| Formula | Case | Functional | Remark | EA (bulk band edge, mean of both faces) [eV] |
|---|---|---|---|---|
| polar o-phase (Pca21) ZrO₂ (010) film with 2 layers of metal ions and vacuum on both sides | bulk P ∥ c, clean slab | r2SCAN+rVV10 | not checked against measurements; it may have no barrier to the lower form; only metastable; the k-mesh can miss a band edge | 2.79 |
| isolated slab with 8 metal-atom layers built from bulk P21/c Hf₀.₅Zr₀.₅O₂ in the (-111) orientation | alternating Hf and Zr planes, 4 O per surface per 44 Å² cell replaced by 2 F each | one-shot HSE06 on r2SCAN+rVV10 orbitals and geometries | not checked against measurements; the k-mesh can miss a band edge | 4.88 |